First-principles data

Task: estimate the HSE06 result for a vacancy of O in monoclinic ZrO2 (P21/c) (charge -1, spin 1/2, on the O site with 4 Zr at a mean 2.21 Å, about C1 symmetry, nucleus: Zr with 7 O at 2.05 to 2.29 Å, 5.81 Å from the atom with the most spin) (remark: hardly checked against measurements for such a metal; much of the isotropic part may be the PAW potential's error; the isotropic part is numerically unsure by about 3 MHz; the orbital term is left out, and may be large; the isotropic part lacks core polarization).
Answer: isotropic ⁹¹Zr hyperfine coupling a -10.1 MHz

Q: What does DD-PBE0 on HSE06 geometries give for interstitial N in HfZrO4 (Pc) (polar orthorhombic phase, Hf and Zr in alternate (001) planes, charge 0, spin 1/2, about C1 symmetry, nucleus: Zr with 7 O at 2.02 to 2.25 Å and 1 N at 2.89 Å, 2.89 Å from the atom with the most spin) (remark: the isotropic part is numerically unsure by about 3 MHz; the isotropic part lacks core polarization)?
A: The isotropic ⁹¹Zr hyperfine coupling a is -6.30 MHz.